| Crystal | Space group | Theory | Cell volume per atom [Å^3/atom] |
|---|---|---|---|
| orthorhombic KAg3Cl6 | Cmmm | PET-MAD-S 1.6 (machine-learned potential) | 26.3 |
| orthorhombic RuNiSi | Pnma | MACE-MPA-0 (machine-learned potential) | 11.9 |
| cubic ordered CoAl1.5Ga0.5 | Pn-3m | PET-OMat-S (machine-learned potential) | 15.1 |
| orthorhombic HfNiSi3 | Cmmm | r2SCAN+rVV10 | 14.6 |
| tetragonal WPtNi2 | I-4m2 | GGA-PBEsol | 12.7 |
| rhombohedral LaAgSeTe | R-3m | r²SCAN | 29.8 |
| NbMoAs4 | P2/m | r²SCAN | 17.6 |
| tetragonal MgBePb2P4 | I-4 | SG4 | 22.9 |
| Zr6IrSb2 | P-62m | GGA-PBEsol | 21.2 |
| orthorhombic Ca3Sn5 | Cmcm | r²SCAN | 28.3 |
| rhombohedral Ca3Ni7Ge2 | R-3m | r²SCAN | 15.0 |
| LiBaBi | P4/nmm | HSE | 32.5 |